First-principles data

[RPBE on rescaled r2SCAN geometries] Ir (Fm-3m), cleavage through a sheet of Bi on Ir sites in the (111) plane, 3.91 Bi per nm² or 1 per 4 primitive cells of the plane, neutral cell, cut between atomic planes 2.22 Å apart (remark: not checked against measurements): relaxed work of separation (both faces together) = 2.06 J/m²